When orthorhombic chromium antimonate (Cmmm, no. 65) is calculated with r2SCAN, the ρ is 6.095 g/cm³, the average distance from each atom to its closest neighbor is 1.974 Å, the lattice constant a is 6.397 Å, the lattice parameter b is 6.558 Å, the lattice constant c is 3.089 Å and the ⟨d⟩ from the Cr site to its 6 NNs is 1.988 Å.

We ran r2SCAN on Cu3Mo13 (Amm2) and found that its ρ is 9.929 g/cm³, its average distance from each atom to its closest neighbor is 2.648 Å, its lattice constant a is 6.309 Å, its lattice parameter b is 8.776 Å, its lattice constant c is 8.688 Å and its ⟨d⟩ from the Cu site to its 14 NNs is 2.868 Å.

When CsSrCaO6Cl (R3) is calculated with HSE06, the ρ is 4.246 g/cm³, the average distance from each atom to its closest neighbor is 1.909 Å, the lattice constant a is 5.700 Å, the lattice constant c is 16.34 Å and the ⟨d⟩ from the Cl site to its 6 NNs is 1.671 Å.

When SrHgS2O8 (R-3) is calculated with r2SCAN, the ρ is 5.189 g/cm³, the average distance from each atom to its closest neighbor is 1.661 Å, the lattice constant a is 4.958 Å, the lattice constant c is 21.66 Å and the ⟨d⟩ from the Hg site to its 6 NNs is 2.386 Å.

We ran HSE06 on RbYbS2 (P63/mmc) and found that its ρ is 5.111 g/cm³, its average distance from each atom to its closest neighbor is 2.862 Å, its lattice constant a is 3.981 Å, its lattice constant c is 15.28 Å and its ⟨d⟩ from the Rb site to its 6 NNs is 3.306 Å.

When cubic CsRbNaYCl6 (F-43m, no. 216) (-2.4% equibiaxial strain in (001)) is calculated with PBEsol, the ρ is 3.136 g/cm³, the average distance from each atom to its closest neighbor is 2.800 Å, the distance from rubidium to the closest atom in its first coordination shell is 3.662 Å, the longest Rb bond length in the first coordination shell is 3.727 Å and the relative change in the (001) interplanar spacing is 1.093 %.

When tetragonal FeGa2 (P4/mmm, no. 123) is calculated with r2SCAN (remark: not the ground state; doubtful), the ρ is 7.356 g/cm³, the average distance from each atom to its closest neighbor is 2.432 Å, the lattice constant a is 4.076 Å, the lattice constant c is 2.653 Å and the ⟨d⟩ from the Fe site to its 10 NNs is 2.476 Å.

We ran r2SCAN on B2 LuZn (Pm-3m, no. 221) (-0.8% equibiaxial strain in (001)) and found that its ρ is 9.648 g/cm³, its average distance from each atom to its closest neighbor is 2.995 Å, its distance from zinc to the closest atom in its first coordination shell is 2.995 Å, its longest Zn bond length in the first coordination shell is 2.995 Å and its relative change in the (001) interplanar spacing is 0.897 %.

We ran HSE06 on monoclinic Na2HfCl4Br2 (C2/m, no. 12) and found that its ρ is 3.035 g/cm³, its average distance from each atom to its closest neighbor is 2.581 Å, its lattice constant a is 13.30 Å, its lattice parameter b is 6.927 Å, its lattice constant c is 6.466 Å and its lattice parameter β (conventional cell) is 104.9 deg.

When trigonal Fe9Al2Ge (P-3m1, no. 164) is calculated with PBEsol, the ρ is 7.480 g/cm³, the average distance from each atom to its closest neighbor is 2.535 Å, the lattice constant a is 5.087 Å, the lattice constant c is 6.232 Å and the ⟨d⟩ from the Ge site to its 12 NNs is 2.543 Å.

We ran r2SCAN on Bi2Sn3P6 (R3m) and found that its ρ is 6.403 g/cm³, its average distance from each atom to its closest neighbor is 2.684 Å, its lattice constant a is 3.962 Å, its lattice constant c is 54.93 Å and its average first-shell bond length around the P site is 2.738 Å.

We ran r2SCAN on monoclinic SnHg2Cd3Se6 (C2, no. 5) and found that its ρ is 7.739 g/cm³, its average distance from each atom to its closest neighbor is 2.835 Å, its lattice constant a is 7.033 Å, its lattice parameter b is 12.22 Å, its lattice constant c is 7.025 Å and its lattice parameter β (conventional cell) is 109.0 deg.

We ran r2SCAN on tetragonal Y12AlSn3 (P4/mmm, no. 123) and found that its ρ is 5.371 g/cm³, its average distance from each atom to its closest neighbor is 3.395 Å, its lattice constant a is 4.821 Å, its lattice constant c is 19.29 Å and its ⟨d⟩ from the Y site to its 12 NNs is 3.409 Å.

We ran r2SCAN on monoclinic NbVB2 (P21/m, no. 11) (P21/m atomic arrangement with 60% mixed pairs) and found that its ρ is 6.676 g/cm³ and its average distance from each atom to its closest neighbor is 2.073 Å.

When trigonal LiGaSTe (P3m1, no. 156) is calculated with r2SCAN+D3(BJ), the ρ is 4.415 g/cm³, the lattice constant a is 3.506 Å and the ⟨d⟩ from the Li site to its 4 NNs is 2.600 Å.

When monoclinic Hf2VTe6 (C2/m, no. 12) is calculated with rev-vdW-DF2, the ρ is 7.409 g/cm³, the average distance from each atom to its closest neighbor is 2.806 Å, the lattice constant a is 17.66 Å, the lattice parameter b is 3.817 Å, the lattice constant c is 8.256 Å and the lattice parameter β (conventional cell) is 109.1 deg.

When monoclinic Cu2ZrS3 (Cc, no. 9) is calculated with PBEsol, the ρ is 4.514 g/cm³, the average distance from each atom to its closest neighbor is 2.285 Å, the lattice constant a is 6.529 Å, the lattice parameter b is 11.19 Å, the lattice constant c is 6.718 Å and the lattice parameter β (conventional cell) is 109.4 deg.

We ran r2SCAN on orthorhombic Zr2Ti2Fe2As3 (Imm2, no. 44) and found that its ρ is 7.107 g/cm³, its average distance from each atom to its closest neighbor is 2.555 Å, its lattice constant a is 7.177 Å, its lattice parameter b is 11.80 Å and its lattice constant c is 6.783 Å.

When monoclinic Nb3Cu2Al4 (C2/m, no. 12) is calculated with r2SCAN, the ρ is 6.181 g/cm³, the average distance from each atom to its closest neighbor is 2.523 Å, the lattice constant a is 9.418 Å, the lattice parameter b is 4.228 Å, the lattice constant c is 7.914 Å and the lattice parameter β (conventional cell) is 118.9 deg.

We ran r2SCAN on orthorhombic Au2Ag6Bi (Immm, no. 71) and found that its ρ is 12.26 g/cm³, its average distance from each atom to its closest neighbor is 2.854 Å, its lattice constant a is 3.093 Å, its lattice parameter b is 8.894 Å, its lattice constant c is 12.31 Å and its ⟨d⟩ from the Bi site to its 12 NNs is 3.057 Å.

When monoclinic VSnPtSe6 (Cm, no. 8) (alternating spin-up and spin-down (010) planes) is calculated with rVV10, the ρ is 6.600 g/cm³ and the average distance from each atom to its closest neighbor is 2.576 Å.

We ran PBEsol on tetragonal CrIr5As (P4/mmm, no. 123) and found that its ρ is 17.76 g/cm³, its average distance from each atom to its closest neighbor is 2.548 Å, its lattice constant a is 3.862 Å, its lattice constant c is 6.819 Å and its average first-shell bond length around the Ir site is 2.657 Å.

When orthorhombic NbMoPtNi (Pmmm, no. 47) is calculated with r2SCAN, the ρ is 12.55 g/cm³, the average distance from each atom to its closest neighbor is 2.708 Å, the lattice constant a is 3.823 Å, the lattice parameter b is 3.837 Å, the lattice constant c is 3.991 Å and the ⟨d⟩ from the Nb site to its 12 NNs is 2.747 Å.

When monoclinic CaSnSb2O8 (C2/m, no. 12) is calculated with r2SCAN, the ρ is 5.878 g/cm³, the average distance from each atom to its closest neighbor is 2.009 Å, the lattice constant a is 7.014 Å, the lattice parameter b is 6.664 Å, the lattice constant c is 6.410 Å and the lattice parameter β (conventional cell) is 90.01 deg.